DFT results

Q: What does DFT-r2SCAN give for cubic RhCoMnSi (F$\bar{4}$3m, No. 216)?
A: The spontaneous magnetization is 1.20 T and the P(E$_{F}$) is 96 %.

Q: What does r2SCAN + spin-orbit coupling give for tetragonal Co$_{2}$Na$_{5}$S$_{5}$ (I4mm, No. 107)?
A: The μ$_{orb}$ of Co (spins ∥ c) is 0.087 μ_B and the m$_{L}$(Co) with spins along the a direction is 0.078 μ_B.

Q: What does DFT-r2SCAN give for YZrCo8B2 (Cmmm)?
A: The V$_{zz}$(Y) is 4.53 ×10²¹ V/m², the electric field gradient asymmetry η at the yttrium nucleus is 0.34, the V$_{zz}$(Zr) is 4.17 ×10²¹ V/m², the electric field gradient asymmetry η at the zirconium nucleus is 0.75, the abs(C$_{Q}$) for Zr is 17.7 MHz and the maximum zirconium nuclear quadrupole resonance (NQR) frequency is 4.89 MHz.

Task: estimate the r2SCAN shifted to the HSE06 gap result for rhombohedral Zn$_{4}$TlSb$_{3}$O$_{12}$ (R3, No. 146).
Answer: refractive index in the long-wavelength limit 1.98, optical dielectric constant 3.94, n(589 nm) 2.04, static electronic birefringence 0.004, birefringence at 589 nm 0.004 and ν$_{d}$ 25

Task: estimate the r2SCAN+rVV10 result for monoclinic HfI$_{4}$ (C2/c, No. 15).
Answer: electron DOS effective mass 2.1 m0, N$_{c}$ at 300 K 7.9e+19 cm⁻³, splitting between the lowest and second-lowest conduction bands 0.00 eV, m$_{h}$* 2.1 m0, hole density-of-states effective mass 4.0 m0 and N$_{V}$ (300 K) 2e+20 cm⁻³

Q: What does r2SCAN+rVV10 give for tetragonal ordered Hg$_{0.5}$Cd$_{0.5}$S (I$\bar{4}$2d, No. 122)?
A: The electron DOS effective mass is 0.083 m0, the N$_{c}$ at 300 K is 6e+17 cm⁻³, the splitting between the lowest and second-lowest conduction bands is 2.99 eV, the m$_{h}$* is 0.78 m0, the hole density-of-states effective mass is 1.9 m0 and the N$_{V}$ (300 K) is 6.7e+19 cm⁻³.

Q: What does r2SCAN+rVV10 give for orthorhombic Ag$_{2}$CaSiTe$_{4}$ (I222, No. 23)?
A: The minimum silicon–tellurium bond distance d$_{min}$ is 2.52 Å, the minimum silver–tellurium bond distance d$_{min}$ is 2.74 Å and the minimum calcium–tellurium bond distance d$_{min}$ is 3.26 Å.

Q: What does DFT-r2SCAN give for hexagonal NiFeP (P$\bar{6}$2m, No. 189)?
A: The d ln μ/d ln V of the magnetic moment μ is 1.29 and the bulk modulus B is 168 GPa.

Q: What does DFT-r2SCAN give for orthorhombic AlZrHf$_{2}$N (Cmcm, No. 63)?
A: The average Bader volume of Hf is 16.4 Å³, the average Bader volume of Zr is 16.3 Å³, the average Bader volume of Al is 23.3 Å³ and the average Bader volume of N is 12.1 Å³.

Q: What does DFT-r2SCAN give for tetragonal CrWSi$_{2}$ (P4mm, No. 99)?
A: The real relative permittivity (n² − k²) at 633 nm is 7.8 and the optical dielectric constant (imaginary part, 633 nm) is 28.

Task: estimate the DFT-r2SCAN result for cubic Co$_{20}$V$_{3}$B$_{6}$ (Fm$\bar{3}$m, No. 225).
Answer: partial DOS of V 3d states at E$_{F}$ per eV and V atom 0.82, partial DOS of Co 3d states at E$_{F}$ per eV and Co atom 0.90 and partial DOS of B 2p states at E$_{F}$ per eV and B atom 0.16

Task: estimate the DFT-r2SCAN result for orthorhombic SrSbS$_{3}$ (Pnma, No. 62).
Answer: DOS(E$_{F}$) 0.25 per eV per atom

Q: What does DFT-r2SCAN give for orthorhombic Cu$_{2}$Mg$_{5}$La (Immm, No. 71)?
A: The interband imaginary permittivity ε″ at 0.5 eV is 86, the interband imaginary permittivity ε″ at 0.75 eV is 52, the interband imaginary permittivity ε″ at 1 eV is 31, the interband imaginary permittivity ε″ at 1.25 eV is 27, the interband imaginary permittivity ε″ at 1.5 eV is 24 and the interband imaginary permittivity ε″ at 2 eV is 14.

Q: What does r2SCAN + spin-orbit coupling give for orthorhombic C$_{10}$H$_{8}$ClN (Pca2$_{1}$, No. 29)?
A: The r2SCAN+SOC band gap is 3.14 eV.

Task: estimate the GW (G0W0 from r2SCAN) result for monoclinic Sr$_{5}$BaS$_{6}$ (C2/m, No. 12).
Answer: calculated band-gap energy 4.26 eV

Q: What does r2SCAN+U+rVV10 give for TlMnVCl6 (C2)?
A: The electron m* at 3° relative to [101] is 1.8 m0, the effective electron mass m*$_{e}$ (∥ [10$\bar{1}$]) is 6.4 m0 and the electron effective mass along [010] is 7.4 m0.

Q: What does DFT-r2SCAN give for monoclinic Sn$_{3}$Nb$_{2}$Ti$_{4}$C$_{3}$ (C2/c, No. 15)?
A: The ρλ product along the least favorable axis is 35.5 ×10⁻¹⁶ Ω m².

Q: What does DFT-r2SCAN give for anti-Ruddlesden-Popper Sr$_{4}$Sb$_{2}$O?
A: The band gap E$_{g}$ neglecting spin-orbit coupling (r2SCAN) is 1.32 eV.

Task: estimate the DFT-r2SCAN result for tetragonal Sn$_{4}$ZnPt$_{15}$ (P4/mmm, No. 123).
Answer: average Bader volume of Pt 17.1 Å³, average Bader volume of Zn 9.9 Å³ and average Bader volume of Sn 13.4 Å³

Task: estimate the r2SCAN+rVV10 result for monoclinic Tl$_{2}$RbSeF (P2$_{1}$/m, No. 11).
Answer: m$_{e}$* 0.45 m0

Task: estimate the DFT-HSE06 result for triclinic EuMoP$_{2}$O$_{8}$ (P$\bar{1}$, No. 2).
Answer: calculated energy gap for one spin direction 5.55 eV

Task: estimate the DFT-r2SCAN result for monoclinic Y$_{6}$C$_{2}$NSe$_{3}$ (C2/m, No. 12).
Answer: shear modulus μ 73.9 GPa, elastic modulus (E) 180 GPa, Poisson ratio 0.22, calculated density 5.68 g/cm³, bulk modulus B 108 GPa and A^U 0.15

Task: estimate the r2SCAN+U result for triclinic Mn$_{3}$O$_{5}$ (P$\bar{1}$, No. 2).
Answer: ρλ product along the least favorable axis 68.9 ×10⁻¹⁶ Ω m² and current spin polarization 100 %

Task: estimate the r2SCAN+U shifted to the HSE06 gap result for orthorhombic MnZnCa$_{2}$O$_{5}$ (Cmc2$_{1}$, No. 36).
Answer: refractive index for 589 nm light polarised parallel to the a-axis 2.35, b-axis refractive index at 589 nm 2.27 and real part of the refractive index for E ∥ c at 589 nm 2.12

Q: What does DFT-r2SCAN give for monoclinic PtPd$_{2}$Fe (P2$_{1}$/m, No. 11)?
A: The ρλ product along the least favorable axis is 10.7 ×10⁻¹⁶ Ω m² and the current spin polarization is 45 %.

Task: estimate the DFT-r2SCAN result for cubic VNa$_{8}$P$_{4}$ (Fd$\bar{3}$m, No. 227).
Answer: free-carrier plasma frequency 0.95 eV, rms electron group velocity at E$_{F}$ 2.14 ×10⁵ m/s, ρλ 120 ×10⁻¹⁶ Ω m² and current spin polarization 100 %

Task: estimate the r2SCAN+rVV10 result for TlSO₂Cl (P2₁, No. 4).
Answer: energy spacing of the two uppermost valence bands 0.00 eV

Q: What does DFT-r2SCAN give for tetragonal PdSrLiP$_{2}$ (I$\bar{4}$m2, No. 119)?
A: The average Bader charge of Li is 0.86 e, the average Bader charge of Sr is 1.39 e, the average Bader charge of Pd is -0.42 e and the average Bader charge of P is -0.92 e.

Task: estimate the DFT-r2SCAN result for the 119Sn Mössbauer spectrum of SrNi3Sn2 (P63/mmc).
Answer: isomeric shift of Sn referred to CaSnO$_{3}$ or SnO$_{2}$ 1.75 mm/s, quadrupolar splitting for Sn -0.17 mm/s, V$_{zz}$(Sn) 2.01 ×10²¹ V/m² and electric field gradient asymmetry η at the tin nucleus 0.00

Q: What does r2SCAN+rVV10 give for triclinic C$_{28}$H$_{40}$B$_{2}$N$_{8}$Ni (P$\bar{1}$, No. 2)?
A: The electron DOS effective mass is 18 m0, the N$_{c}$ at 300 K is 1.9e+21 cm⁻³, the splitting between the lowest and second-lowest conduction bands is 1.30 eV, the hole density-of-states effective mass is 20 m0, the N$_{V}$ (300 K) is 2.2e+21 cm⁻³ and the energy spacing of the two uppermost valence bands is 0.30 eV.

Task: estimate the DFT-r2SCAN result for hexagonal GaAu$_{2}$Mg$_{3}$Y$_{3}$ (P$\bar{6}$2m, No. 189).
Answer: hyperbolic bandwidth 0.00 eV and mean imaginary part of the interband dielectric function from 800 to 2500 nm 34

Task: estimate the r2SCAN+rVV10 result for orthorhombic VO$_{2}$F (Pnma, No. 62).
Answer: electron DOS effective mass 5.2 m0, N$_{c}$ at 300 K 3e+20 cm⁻³, splitting between the lowest and second-lowest conduction bands 0.00 eV, m$_{h}$* 2.6 m0, hole density-of-states effective mass 6.5 m0 and N$_{V}$ (300 K) 4.2e+20 cm⁻³